DFT results

| formula | space group | system | theory | remark | result |
|---|---|---|---|---|---|
| tetragonal YbNi2P2 | I4/mmm | (100) slab, t_film = 5.8 Å | r2SCAN+rVV10 | - | density of states within about 0.2 eV of the Fermi level 1.378 states/eV per atom |
| tetragonal V2NiCu | P4/mmm | (110) slab, t_film = 3.5 Å | r2SCAN+rVV10 | - | density of states within about 0.2 eV of the Fermi level 1.577 states/eV per atom |
| Sr3Rh4Zn2 | - | (001) film, around 8 Å in thickness, indices relative to the ordered structure's axes, outermost Rh exchanged for Pt | hybrid DFT (HSE06) | doubtful | density of states within about 0.2 eV of the Fermi level 0.309 states/eV per atom |
| CsCo2S2 | I4/mmm | (100) surface, 5.6 Å film | DFT (r2SCAN) | - | density of states within about 0.2 eV of the Fermi level 0.681 states/eV per atom; spin polarisation near the Fermi level -25.60 %; largest spin moment on one atom 1.349 μB |
| monoclinic V3W6Cr2 | C2/m | (110) slab, t_film = 4.2 Å | DFT (PBEsol) | - | density of states within about 0.2 eV of the Fermi level 1.248 states/eV per atom |
| IrB | Cmcm | - | TASK | - | density of states within about 0.2 eV of the Fermi level 0.103 states/eV per atom |
| tetragonal V6Ga2C | I4/mmm | (101) slab, t_film = 13.2 Å | DFT (LDA) | - | density of states within about 0.2 eV of the Fermi level 0.841 states/eV per atom |
| orthorhombic Sc3Se2S | Immm | (001) slab, t_film = 22.8 Å | MS-B86bl | - | density of states within about 0.2 eV of the Fermi level 0.479 states/eV per atom |